Computed values

Task: estimate the r2SCAN+U result for Cu28La3SiO48 [P1].
Answer: mass per unit volume 6.38 g/cc and formation energy with respect to competing phases 162 meV atom⁻¹

Task: estimate the r²SCAN result for ZnMg2Sc [I4/mmm].
Answer: mass per unit volume 3.27 g/cc, formation energy with respect to competing phases 12 meV atom⁻¹, crystal binding energy relative to isolated atoms 2.42 eV per atom and total density of states (TDOS) at EF 0.40 per eV per atom